Q: What does r2SCAN+rVV10 give for the etch step (*O)3Si(OH) + HCl(g) → (*O)2SiCl(OH) + *OH (HCl breaking the Si-O back bond) on amorphous SiO2 with 1.4 free OH per nm² (at the Si that starts bonded to O at 1.62, O at 1.63, O at 1.65 and O at 1.66 Å, whose 1.66 Å bond breaks, 1.45 nm² cell) (remark: one patch of a glass that a learned potential made; one site of one small amorphous model; the surface is metastable, as it has a lower form; charges from the smooth valence density)?
A: The Σq_Bader (gas-derived atoms, TS) is -0.06 e and the total Bader charge Q of the gas-derived atoms in the adsorbed-product structure is -0.12 e.

Task: estimate the r2SCAN+rVV10 result for the reaction PH2C(CH3)3(g) → PHC(CH3)3* + H* (dissociative adsorption; PHC(CH3)3 goes to the Ga atom and H to the P atom) at two bonded surface atoms (bare Ga and bare P) on bare GaP (110) surface (1.25 nm² supercell) (remark: charges from the smooth valence density).
Answer: q_Bader of the atoms that came from the gas, at the transition state -0.08 e and Bader net charge of the atoms supplied by the gas, with the products adsorbed -0.65 e

Task: estimate the r2SCAN+rVV10 result for the etch step *GaCl + HCl(g) → *GaCl-Cl + H (on 1 As), where Cl is shared with Ga (HCl splitting its H-Cl bond; once the site has reacted with 1 HCl) on (110) face of GaAs with no preadsorbed species (1.35 nm² surface cell) (remark: charges from the smooth valence density).
Answer: total Bader charge Q of the gas-derived atoms in the adsorbed-product structure -0.82 e